Computed values

HSE06 on r²SCAN geometries predicts that an In atom (bonded to 6 O; 2.60 Å from the defect) at an O vacancy holding two H (charge +2; as one H on metal and a hydroxyl; the missing O was bonded to 2 Ga and 2 Zn; nearest metals Ga at 1.8 Å, Ga at 1.9 Å, Zn at 2.6 Å, Zn at 3.4 Å and Zn at 3.6 Å) in low-density amorphous InGaZnO4 (5.24 g/cm³) (remark: such values missed their lab check, which had only other elements; a learned potential made the glass; includes a lasting rearrangement of the glass) has a quadrupole coupling C_Q of ¹¹⁵In of -179 MHz.